DFT results

formula & case & method & mean Fe-C bond length [Å] & mean Fe-Se bond length [Å] & mean bridged Fe-Fe distance [Å] & shortest intermolecular Se-O contact [Å] & shortest intermolecular O-C contact [Å] & shortest intermolecular Se-C contact [Å] \\
\hline
Fe$_{2}$(CO)$_{6}$(Se$_{2}$) (solid) & 2 formula units per primitive cell of the P$\bar{1}$ molecular crystal & rev-vdW-DF2 & 1.763 & 2.378 & 2.575 & 2.93 & 3.09 & 3.53 \\